First-principles data

At the r²SCAN+SOC level, the (11-20) surface of ZnAg2La (R-3m) (4.6-Å-thick slab) shows a calculated band gap Eg of 0.00 eV.